First-principles data

Ir4Ru5 in I4/mmm by PET-OMat-S (machine-learned potential) → compression modulus 317 GPa
YMn2Si2 in I4/mmm, (100) surface, 7.7 Å film by TM (remark: doubtful: it includes the strain energy of another functional's geometry) → surface energy γ 2.4 J m⁻²
Ti2Zn3Al3 in Pmmm, neutral Zn vacancy (next to 6 Al, 4 Ti and 2 Zn), 32-atom cell, from the pure elements by AM05 (remark: doubtful: it includes the strain energy of another functional's geometry) → defect formation energy 2.0 eV
Sc3NiCu2 (010) surface in Cmmm, film thickness 6.7 Å by mBEEF (remark: doubtful: it includes the strain energy of another functional's geometry) → surface energy γ 1.4 J m⁻²
Cs3IrH6 (110) surface in Fm-3m, film thickness 9.5 Å by DFT-r2SCAN → calculated min. direct gap 1.968 eV
Sr2SnGe2 in P4/mbm, neutral Sn-site vacancy, 30-atom supercell, referenced to the pure elements by SevenNet-l3i5 (machine-learned potential) (remark: doubtful: the cell's symmetry or starting geometry may have kept it from a lower structure) → defect formation energy 1.0 eV
NbCo5PtAl in Amm2 by DFT-r2SCAN → DOS near EF (about ±0.4 eV) 0.788 states/eV per atom, spin polarization near the Fermi level -45.36 %, largest single-site spin moment (m_max) 1.743 Bohr magnetons
Y3NiZn2Al3 (10-10) surface in P-62m, film thickness 6.0 Å by optB86b-vdW → workfunction 3.2 eV
VSe2 in R3m by r2SCAN-L → net spin moment 0.3 μ_B/atom
Ca3Pd2Sn3 in C2/m by DFT-r2SCAN → cell volume per atom 25 Å3/atom
RbCoBiCl6 (11-20) surface in P312, film thickness 13.4 Å by DFT-HSE06 → valence band maximum below the vacuum level 7.4 eV
Ir2Sn3 (010) surface in C2/c, film thickness 9.0 Å by DFT-r2SCAN → workfunction 4.3 eV
KHBr2 in P63/mmc, neutral H-site vacancy, 32-atom supercell, referenced to the pure elements by DFT-HSE06 → defect formation energy 1.2 eV
SrInP in P3m1, neutral In-site vacancy, 27-atom supercell, referenced to the pure elements by DFT-HSE06 (remark: doubtful: it includes the strain energy of another functional's geometry) → defect formation energy 1.7 eV
NbNi4P2 (001) surface in P42/mnm, film thickness 8.8 Å by SOGGA → DOS near EF (about ±0.2 eV) 0.790 states/eV per atom
AcScTeO6 in P312, neutral interstitial Li atom, 27-atom supercell, referenced to the pure elements by mBEEF (remark: doubtful: it includes the strain energy of another functional's geometry) → defect formation energy -0.6 eV
AuCu3Sn4 in P-3m1, neutral Cu-on-Au antisite, 48-atom cell, from the pure elements by vdW-DF2 (remark: doubtful: it includes the strain energy of another functional's geometry) → defect formation energy -0.2 eV
CaScInO4 in Cmc21 by DFT-PBEsol → enthalpy of formation -2.7 eV/atom
FrSnTe3 (001) surface in P-1, film thickness 7.1 Å by r2SCAN+D3(BJ)-ATM → surface energy γ 0.3 J m⁻²
ordered PuSe0.75S0.25 in Pm-3m by DFT-r2SCAN → enthalpy of formation -2.1 eV/atom
BaPtZn3 in Cmc21 by MACE-MPA-0 (machine-learned potential) → enthalpy of formation -0.4 eV/atom
MgGaAlS3Se in Cm by DFT-r2SCAN → E_onset (α = 10 μm⁻¹) 3.850 eV, reflectance at 589 nm 17.07 %, refractive index n (λ = 589 nm) 2.408, extinction coefficient κ (λ = 589 nm) 0.000, refractive index n (λ = 193 nm) 2.765, extinction coefficient κ (λ = 193 nm) 1.583
Cs2CuMnI6 in I4/mmm by DFT-PBEsol → net spin moment 0.4 μ_B/atom
Fe8Sn (101) surface in I4/mmm, film thickness 12.9 Å by DFT-r2SCAN → workfunction 3.9 eV